Computed values

crystal, system, theory, remark, result
"wurtzite GaN alloyed with Ca and Ti at 16.7% and 16.7% of the cation sites, respectively", "(0001) film, εxx = εyy = -2%, single SQS cell (Ga32Ca8Ti8N48), single ferroelectric domain", DFT-LDA, not checked against measurements, C11 277 GPa; C12 146 GPa; C13 125 GPa; C33 280 GPa; C44 58 GPa
polar orthorhombic (Pca21) HfO2 with Er on 6.25% of the cation sites and compensating vacancies on 1.56% of the O sites, "(001) film at 0% biaxial strain, one quasi-random Hf30Er2O63 cell, single domain, axis 1 the long one and 3 along the polarization as counted from fluorite", DFT (r2SCAN), not checked against measurements, C11 368 GPa; C22 397 GPa; C33 396 GPa; C23 130 GPa; C13 111 GPa; C12 144 GPa